Calculated properties

Within r2SCAN, Cu-site Au in SnCuAg2 (space group Pmm2) (25% Au substitution) is found to have a DOS near EF (about ±0.4 eV) of 0.250 states/eV per atom.

N-site H (site 4 of 4) in Mo5Ti3N8 (space group Pmm2) (12.5% H substitution) was studied in PBE, where its DOS near EF (about ±0.4 eV) equals 0.414 states/eV per atom.

Within r2SCAN, the (100) surface of LaIrNiAs2 (space group P4/nmm) (8.7 Å film) is found to have a calculated energy band gap of 0.0 eV.

Within r2SCAN, a (11-20)-oriented surface of InAlAsBi (space group R3m) (20.1 Å thick film) is found to have a mean nearest-neighbor separation of 2.570 Å, a film thickness measured between the outermost atomic centers of 18.50 Å and a minimum atomic pair distance r_min of 2.411 Å.